compound  symmetry  case  method  remark  result  experiment
Mg4 S1 Te3  Cm, monoclinic  -  r2SCAN  -  lowest optical phonon at the zone centre (negative if imaginary) 45.22 cm⁻¹; mean electronic relative permittivity 4.771; long-wavelength refractive index (mean over directions) 2.184  -
Al1 As4 In3  Pmm2, orthorhombic  -  LDA  -  volume 26.1 Å³/atom  -
Cd2 Cs1 Na1 Sb2  P-3m1, trigonal  -  PBEsol  -  energy of formation -0.36 eV/atom  -
Se2 Te1  C2/m, monoclinic  -4.5% (100) biaxial strain  rev-vdW-DF2  -  lattice constant a 10.34 Å; lattice constant b 3.784 Å; lattice constant c 4.898 Å; density 5.287 g/cm³; mean distance to the nearest neighbour 2.541 Å; shortest distance from Se to its first shell of neighbours 2.414 Å  -
Ga6 La1 Pd1  P4/mmm, tetragonal  -  HSE06  -  calculated band gap 0.00 eV  -
NiAs-type BaO  -  under uniaxial strain of +2.4% in the [1-100] direction  PBEsol  -  lowest optical phonon at the zone centre (negative if imaginary) 80.18 cm⁻¹; mean electronic relative permittivity 4.653; long-wavelength refractive index (mean over directions) 2.157  unstrained BaO (Fm-3m): electronic permittivity = 3.9 (square of refractive index); unstrained BaO (rock-salt, Fm-3m): refractive index = 1.98 (at 589 nm)
corundum-type In<sub>2</sub>O<sub>3</sub>  R-3c, rhombohedral  -0.75% (11-20) biaxial strain  r2SCAN  -  lowest optical phonon at the zone centre (negative if imaginary) 128.9 cm⁻¹; mean electronic relative permittivity 4.452; long-wavelength refractive index (mean over directions) 2.110  unstrained In2O3 (Ia-3): electronic permittivity = 4.5, refractive index = 1.95 (at 1250 nm)
Br1 Cl1 Mg1 O2 Sr2  I4mm, tetragonal  -  MS1  -  volume 19.8 Å³/atom  -
As2 Ba1 O8 Zr1  C2/m, monoclinic  -  HSE06  -  mean distance from As to its 4 nearest neighbours 1.679 Å  -
B2 Cl3 I3  P-6, hexagonal  -  LDA  doubtful: it relaxed to a cell whose proportions differ from the given one's by over 8%  bulk modulus 8 GPa  -
CaLa2SbN  P4/mmm  -  PBEsol  -  energy of formation -1.11 eV/atom  -
As1 Ba2 La1 O6  C2/m, monoclinic  -  r2SCAN  -  density 6.524 g/cm³; mean distance to the nearest neighbour 2.131 Å; lattice constant a 10.30 Å; lattice constant b 5.947 Å; lattice constant c 5.947 Å; β of the conventional cell 125.3 °  -